DFT results

Sn₃Te₂S₂ [P1̄, #2], Bi(Te), 1 in 10 by rev-vdW-DF2 => DOS near E_F (about ±0.4 eV) 0.371 states/eV per atom
Y₃Fe₇Si₂ [C2/m, #12] by r2SCAN meta-GGA => DOS near E_F (about ±0.4 eV) 0.548 states/eV per atom, spin polarization near E_F -26.11 %, largest local spin magnetic moment μ_spin 2.719 μB
Ta2Mn7FeCd2 [Pm] by HSE06 hybrid DFT => DOS near E_F (about ±0.4 eV) 0.305 states/eV per atom, spin polarization near E_F 9.44 %, largest local spin magnetic moment μ_spin 3.435 μB
Ba₂SrMg [P4mm, #99], V(Ba)× (13-fold site), 32-atom cell by r2SCAN meta-GGA => DOS near E_F (about ±0.4 eV) 1.314 states/eV per atom